Relaxed structures from a DFT study of the aqueous cleavage of the Hf-O bond of Hf(OH)3-OZr(OH)3 (a cluster model of doped or mixed HfO2) by H2O2 (keeping its O-O bond); 3 further explicit waters

They can include metastable forms and fragments. Learned potentials proposed many of the starting structures.

An intermediate (14 H, 1 Hf, 12 O and 1 Zr atoms, singlet), relaxed in B3LYP-D4 in a continuum of water:
28
pbc="F F F"
O 1.209 -1.529 -1.231
Zr -0.348 -0.114 -2.029
O 1.656 0.905 -2.713
O -0.293 -1.312 -3.635
O 0.118 0.788 -0.113
Hf 0.384 0.182 1.976
O 0.02 -0.466 3.877
O -1.97 -0.952 -1.112
O -1.393 1.72 2.244
O 2.283 -0.579 1.698
O 1.279 -1.597 1.28
O -1.155 1.518 -2.832
O 1.312 1.948 2.487
O -1.567 -0.952 1.462
H 1.262 -2.419 -1.608
H 2.466 0.598 -2.274
H 0.139 -2.155 -3.826
H -0.667 -1.1 4.119
H -2.254 1.339 2.479
H 1.691 1.875 -2.687
H -2.449 -1.707 -1.482
H 1.277 -1.606 -0.193
H -1.776 -1.011 0.475
H -0.839 2.306 -3.294
H -1.232 2.433 2.883
H 2.277 1.989 2.438
H -1.609 -1.857 1.807
H 0.177 1.752 -0.195

An intermediate (14 H, 1 Hf, 12 O and 1 Zr atoms, singlet), relaxed in B3LYP-D4 in a continuum of water:
28
pbc="F F F"
O 1.311 -1.468 -1.133
Zr -0.206 -0.249 -1.989
O 1.759 0.824 -2.732
O -0.27 -1.449 -3.608
O 0.097 0.817 -0.081
Hf 0.282 0.311 2.018
O -0.121 -0.437 3.859
O -1.879 -1.043 -1.092
O -1.4 1.9 2.236
O 2.173 -0.519 1.771
O 1.227 -1.563 1.33
O -0.995 1.408 -2.822
O 1.26 2.006 2.603
O -1.672 -0.77 1.466
H 1.606 -2.269 -1.588
H 1.73 1.349 -3.549
H 0.044 -2.353 -3.743
H -0.841 -1.036 4.098
H -2.297 1.57 2.41
H 2.566 0.287 -2.781
H -2.333 -1.824 -1.439
H 1.307 -1.574 0.261
H -1.809 -0.94 0.474
H -0.632 2.24 -3.153
H -1.244 2.622 2.865
H 2.227 2.003 2.602
H -1.833 -1.608 1.925
H -0.055 1.766 -0.211

An intermediate (14 H, 1 Hf, 12 O and 1 Zr atoms, singlet), relaxed in B3LYP-D4 in a continuum of water:
28
pbc="F F F"
O 1.438 -1.581 -0.746
Zr 0.563 -0.089 -1.843
O 2.135 1.026 -2.326
O 0.339 -1.143 -3.531
O 0.124 0.922 0.026
Hf -0.527 0.444 2.079
O -0.919 -0.424 3.863
O -1.577 -0.686 -1.463
O -1.947 -0.672 1.029
O 2.085 -1.439 2.39
O 0.809 -1.529 1.717
O -0.629 1.709 -2.775
O 1.391 1.052 2.672
O -1.481 2.182 2.398
H 1.607 -2.465 -1.105
H 2.3 1.912 -2.675
H -0.361 -1.719 -3.866
H -0.646 -1.308 4.143
H -1.809 -0.746 -0.456
H -2.396 -1.423 1.44
H 2.09 -0.453 2.595
H 1.072 -1.598 0.724
H -1.572 1.568 -2.96
H -0.257 2.115 -3.575
H -1.898 -1.491 -1.896
H 1.898 1.624 2.078
H -2.357 2.406 2.055
H 0.523 1.807 0.01

An intermediate (14 H, 1 Hf, 12 O and 1 Zr atoms, singlet), relaxed in B3LYP-D4 in a continuum of water:
28
pbc="F F F"
O -2.873 0.213 1.3
Zr -1.43 1.357 -0.175
O -2.946 0.925 -1.428
O -2.067 3.157 0.458
O -0.508 -0.619 -0.564
Hf 1.442 -1.558 -0.623
O 3.418 -1.869 -0.752
O 1.095 -2.914 0.876
O 1.895 0.415 -1.579
O 1.768 -0.24 1.292
O 1.844 -1.015 2.509
O 0.89 -2.638 -2.222
O -0.223 1.169 1.564
O -0.03 2.095 -1.496
H -3.833 0.294 1.184
H -3.726 0.356 -1.392
H -1.725 3.767 1.125
H 4.193 -1.329 -0.948
H 0.238 -3.356 0.963
H 0.92 0.402 1.452
H -0.116 1.932 2.148
H 1.51 -1.895 2.171
H -0.023 -2.803 -2.496
H -2.703 0.312 2.25
H 2.768 0.822 -1.483
H 1.187 1.155 -1.573
H 0.19 3.037 -1.533
H -1.156 -1.173 -1.027

The products' complex (14 H, 1 Hf, 12 O and 1 Zr atoms, singlet), relaxed in B3LYP-D4 in a continuum of water:
28
pbc="F F F"
O -1.564 -3.656 -0.758
Zr -1.917 -2.008 0.328
O -2.389 -2.886 2.067
O -0.792 -0.979 -1.335
O -1.944 0.14 1.068
Hf 1.929 1.55 -0.228
O 3.101 2.459 1.157
O 2.978 1.255 -1.926
O 1.73 3.8 -0.936
O 0.014 1.446 -1.142
O -0.078 1.723 0.327
O 2.082 -0.356 0.52
O 0.131 -1.844 1.273
O -3.779 -1.615 -0.3
H -1.248 -3.725 -1.669
H -1.808 -3.198 2.774
H -0.123 -1.486 -1.819
H 3.217 3.399 1.343
H 2.637 1.072 -2.812
H 1.676 4.468 -0.232
H -2.77 0.629 0.934
H 0.896 -1.242 0.964
H -1.183 0.775 0.816
H 2.832 -0.921 0.284
H 0.197 -1.918 2.237
H 0.982 3.983 -1.529
H -0.457 -0.009 -1.278
H -4.35 -0.855 -0.127

The products' complex (14 H, 1 Hf, 12 O and 1 Zr atoms, singlet), relaxed in B3LYP-D4 in a continuum of water:
28
pbc="F F F"
O 0.317 -1.688 -0.047
Zr -1.864 -1.058 0.302
O -1.403 0.132 -1.329
O -2.399 -2.516 -1.456
O -1.975 -2.798 1.311
Hf 2.311 1.714 0.104
O 4.183 1.297 0.684
O 0.208 2.051 -0.704
O -1.105 0.205 1.746
O 1.348 0.78 1.916
O 1.483 2.252 1.942
O -3.776 -0.487 0.54
O 2.025 0.003 -1.032
O 2.825 3.388 -0.884
H 1 -1.042 -0.433
H -1.13 -0.197 -2.197
H -2.141 -2.32 -2.371
H 0.328 0.592 1.853
H -0.427 1.293 -0.954
H -2.271 -3.47 -1.333
H -1.699 -3.694 1.079
H -4.201 0.301 0.175
H -0.327 2.733 -0.271
H -1.683 0.727 2.321
H 0.767 -2.209 0.635
H 2.82 -0.465 -1.325
H 4.552 0.511 1.108
H 2.232 3.967 -1.382

The reactants' complex (14 H, 1 Hf, 12 O and 1 Zr atoms, singlet), relaxed in B3LYP-D4 in a continuum of water:
28
pbc="F F F"
O -2.346 0.332 1.177
Zr -0.515 0.095 -2.095
O 0.345 1.636 -3.04
O -1.075 -0.997 -3.629
O 0.071 0.988 -0.174
Hf -0.231 0.554 1.928
O -0.519 2.463 2.487
O -2.416 0.417 -1.38
O -0.864 -0.323 3.611
O 2.944 0.877 -0.095
O 3.18 -0.472 -0.552
O 0.783 -1.383 -1.379
O 1.801 0.514 2.253
O -0.026 -1.596 1.114
H 0.466 -2.233 1.653
H 0.457 1.668 -4.001
H -1.343 -1.705 -4.224
H -0.283 3.248 1.975
H -3.178 0.024 -1.83
H -2.866 -0.407 1.528
H 2.63 0.739 0.853
H 2.283 -0.777 -0.876
H -2.472 0.341 0.164
H 0.889 -2.183 -1.915
H -1.286 -1.165 3.823
H 2.21 -0.225 2.725
H 0.339 -1.646 0.179
H 1.02 1.213 -0.281
